compound  space group  case  theory  result
LiOTeY  P3m1, trigonal  -  PBE  lowest Γ-point phonon frequency excluding acoustic modes (imaginary reported as negative) 76.51 cm⁻¹
titanium monosilicide  Cmmm, orthorhombic  +3.38% shear strain between [010] and [001]  PET-OMAD-S (machine-learned potential)  lowest Γ-point phonon frequency excluding acoustic modes (imaginary reported as negative) 188.4 cm⁻¹
Si₁₁Sn  P4̄m2, tetragonal  +1% biaxial strain in the (001) plane  r²SCAN  lowest Γ-point phonon frequency excluding acoustic modes (imaginary reported as negative) 71.99 cm⁻¹
GaHf₂LiO₆  P4/mmm, tetragonal  -  SevenNet-0 (machine-learned potential)  lowest Γ-point phonon frequency excluding acoustic modes (imaginary reported as negative) -268.5 cm⁻¹
rock-salt titanium mononitride  Fm3̄m, cubic  +3% biaxial strain in the (001) plane  PET-MAD-S 1.6 (machine-learned potential)  lowest Γ-point phonon frequency excluding acoustic modes (imaginary reported as negative) 455.0 cm⁻¹
carbon dioxide  P6₂22, hexagonal  -  PBE  lowest Γ-point phonon frequency excluding acoustic modes (imaginary reported as negative) -237.6 cm⁻¹
Cs2AgScCl6  Fm-3m  -  PBE  lowest Γ-point phonon frequency excluding acoustic modes (imaginary reported as negative) 36.79 cm⁻¹; mean clamped-ion dielectric constant 3.356; mean long-wavelength refractive index 1.832; birefringence Δn (ne − no) 0.000
Zr2SnHfO8  I-42m  -  PBE  lowest Γ-point phonon frequency excluding acoustic modes (imaginary reported as negative) 48.54 cm⁻¹
beta-cuprous chloride  -  +0.8% uniaxial strain along [1-100]  PBE  lowest Γ-point phonon frequency excluding acoustic modes (imaginary reported as negative) 35.20 cm⁻¹
AuInHf2O6  P4/mmm  -  SevenNet-l3i5 (machine-learned potential)  lowest Γ-point phonon frequency excluding acoustic modes (imaginary reported as negative) -190.8 cm⁻¹
NiPdRu₂Si₂  P6̄m2, hexagonal  -  MACE-MPA-0 (machine-learned potential)  lowest Γ-point phonon frequency excluding acoustic modes (imaginary reported as negative) -138.3 cm⁻¹
ordered AlAs₀.₅Sb₀.₅  R3m, rhombohedral  -  PET-MAD-S 1.6 (machine-learned potential)  lowest Γ-point phonon frequency excluding acoustic modes (imaginary reported as negative) 61.19 cm⁻¹